| Compound | Space group | Case | Functional | Mean atomic volume [Å3/atom] |
|---|---|---|---|---|
| Pd₂NiIn | P4/mmm, No. 123 | - | MACE-MPA-0 (machine-learned potential) | 15.5 |
| TaNiB | Cmcm | at 4 GPa | BEEF-vdW | 11.1 |
| LaPd | P63/mmc | - | HSE06 hybrid DFT | 27.1 |
| CF₃I | Cmce, No. 64 | P = 1 GPa | r²SCAN+D3(BJ) | 18.5 |